Calculated properties

hexagonal SrCo2Al3 (P6/mmm, hexagonal) / DFT (PBEsol) / C44 61.27 GPa / Poisson's ratio (Voigt–Reuss–Hill average) 0.270 / isotropic aggregate VP 5.997 km s⁻¹ / aggregate shear-wave velocity VS 3.365 km s⁻¹ / elastic Debye temperature θD 437.4 K
tetragonal YAgS2 (P-42_1m, tetragonal) / r2SCAN meta-GGA / effective mass of electrons 0.48 mₑ
Cu4Ni2Sn3Sb3 (R32), +3% biaxial strain in the (11-20) plane, other dimensions held / DFT (PBEsol) / wavenumber of the lowest-lying optical phonon at the Brillouin zone centre (negative if imaginary) 73.08 cm^-1
hexagonal ordered Ge0.5Si0.5C (P-6m2, hexagonal), +1% strain applied along the [1-100] axis / r²SCAN+D3(BJ) / strain energy 2.041 meV atom⁻¹ / tension-positive uniaxial stress 4.462 GPa
tetragonal Sr2MnO2Cl2 (I4/mmm, tetragonal), -1.6% strain applied along the [001] axis / MS1 / largest local magnetic moment (spin contribution) 4.486 μB
tetragonal HfTiRuN3 (I4mm, tetragonal) / SG4 / near-Fermi-level density of states (DOS, window half-width ≈ 0.2 eV) 0.386 states/eV per atom
Na2Hf2O5 (C2/m), +1.5% uniaxial strain along [100] / r2SCAN meta-GGA / volume 17 Å³/atom
monoclinic Lu2NSeF (C2/m, monoclinic) / PET-MAD-S 1.6 (machine-learned potential) / formation energy per atom -2.6 eV atom⁻¹
tetragonal HfPt2Ag (I4/mmm, tetragonal) / PET-OMat-S (machine-learned potential) / Voigt–Reuss–Hill shear modulus 80.65 GPa / modulus of elasticity (Hill average) 211.7 GPa / C11 246.9 GPa / C12 153.7 GPa / C13 152.0 GPa / C33 291.9 GPa
HfCo2Au (P4/mmm) / BEEF-vdW / isotropic aggregate VP 4.645 km s⁻¹ / aggregate shear-wave velocity VS 2.620 km s⁻¹ / elastic Debye temperature θD 355.3 K
tetragonal ordered Mg0.25Hg0.25Zn0.5Se (P-4m2, tetragonal), under biaxial strain of -4.5% in the (001) plane / r2SCAN meta-GGA / volume 24 Å³/atom
trigonal ordered CaAuP0.5Sb0.5 (P3m1, trigonal) / HSE06 hybrid DFT / formation energy per atom -0.9 eV atom⁻¹
monoclinic Ca4SeSF4 (C2/m, monoclinic) / r2SCAN meta-GGA / avg. distance from S to its 6 NNs 2.850 Å / avg. distance from Se to its 6 NNs 2.882 Å
cubic RhSi2 (Fm-3m, cubic) / WC (remark: without LO-TO splitting) / highest Γ-point phonon frequency 286 cm^-1
SrMg2P2 (P-3m1) / r2SCAN meta-GGA (remark: without LO-TO splitting) / highest Γ-point phonon frequency 313 cm^-1
tetragonal TaVNi2Al2 (P-4m2, tetragonal) / MACE-MPA-0 (machine-learned potential) (remark: without LO-TO splitting) / highest Γ-point phonon frequency 292 cm^-1
CaLuZn (I4mm) / HSE06 hybrid DFT / near-Fermi-level density of states (DOS, window half-width ≈ 0.2 eV) 0.643 states/eV per atom / ⟨vF⟩ 4.430 10⁵ m/s / Voigt–Reuss–Hill shear modulus 29.49 GPa / modulus of elasticity (Hill average) 70.20 GPa / C11 74.78 GPa / C12 15.94 GPa
monoclinic ordered YAgSe1.5S0.5 (Cm, monoclinic), at a pressure of 2 GPa / r2SCAN meta-GGA / distance from Y to its farthest first-shell neighbor 2.874 Å / dilatation ΔV/V -4.003 %
tetragonal ordered Ge0.5Si0.5O2 (I4_1md, tetragonal), +2% strain applied along the [110] axis / rigid-ion Morse (force field) / strain energy 3.688 meV atom⁻¹ / tension-positive uniaxial stress 6.528 GPa
orthorhombic BaSrCdAs2 (Cmc2_1, orthorhombic), under biaxial strain of -1% in the (001) plane / DFT (PBEsol) / wavenumber of the lowest-lying optical phonon at the Brillouin zone centre (negative if imaginary) 61.61 cm^-1
ScGa2AlN4 (Amm2), +1.5% uniaxial strain along [100], other dimensions held / r2SCAN meta-GGA / strain energy 2.500 meV atom⁻¹ / tension-positive uniaxial stress 4.745 GPa
Mn3Co4Ge (I4/mmm) / HISS / near-Fermi-level density of states (DOS, window half-width ≈ 0.2 eV) 0.301 states/eV per atom / spin polarization near the Fermi level -27.74 % / largest local magnetic moment (spin contribution) 4.281 μB
orthorhombic Sr2YScPt4Zn2 (C222, orthorhombic) / HSE06 hybrid DFT / near-Fermi-level density of states (DOS, window half-width ≈ 0.2 eV) 0.377 states/eV per atom
2H delafossite copper aluminum oxide, under biaxial strain of -1% in the (11-20) plane / DD-RSH-CAM / theoretical direct gap Eg,dir 5.053 eV
tetragonal NaBa4CuC2O10 (I-42m, tetragonal) / PET-OMAD-S (machine-learned potential) / volume 14 Å³/atom
BaSrFe2C6 (Fm-3m) / r2SCAN meta-GGA (remark: doubtful) / formation energy per atom 1.4 eV atom⁻¹
orthorhombic Ga2Al2N3Sb (Cmm2, orthorhombic) / r2SCAN meta-GGA / volume 15 Å³/atom
monoclinic C6N4 (tetracyanoethylene) (P2_1/c, monoclinic), at a pressure of 0.5 GPa / rVV10 / volume 14 Å³/atom
TaNb2C3 (P-62c) / rSCAN (remark: doubtful: it includes the strain energy of another functional's geometry) / energy of mixing ΔE_mix (reference states: TaC and NbC, both in space group P-62m) -15.13 meV atom⁻¹
cubic TiTaMoRh (F-43m, cubic) / HSE06 hybrid DFT (remark: doubtful) / near-Fermi-level density of states (DOS, window half-width ≈ 0.2 eV) 0.301 states/eV per atom
Nb2S5 (C2/c) / HSE06 hybrid DFT / theoretical bandgap 0.0 eV
ZrS3 (P21/m) / r²SCAN+D3(BJ) / volume 21 Å³/atom